Computed values

When BiZr2O2 (I4/mmm) is calculated with r²SCAN, the shear modulus is 72 GPa and the Young's modulus is 185 GPa.